First-principles data

Crystal; Space group; System; Theory; Dilute heat of solution of Cu [eV]; Dissolution energy of copper at saturation [eV]; Cu-induced volume change per dopant atom [Å3]; Heat of solution at saturation minus that from the element [eV]
WOs3B6; P-6m2; dilute limit of Cu doping; r²SCAN; 2.15; 2.15; -0.9; 0.00
TiTaNbC3; Imm2; dilute limit of Cu doping; r²SCAN; 2.96; 2.96; 8.5; 0.00